First-principles data

| formula | space group | case | method | distance from the Zr atom to its nearest neighbour, Se (charge +2) [Å] | displacement of the Zr atom from the lattice site (charge +2) [Å] |
|---|---|---|---|---|---|
| MgZnSe2 | P-4m2 | Zr on Mg's site, an ordered alloy | DFT-HSE06 | 2.54 | 0.01 |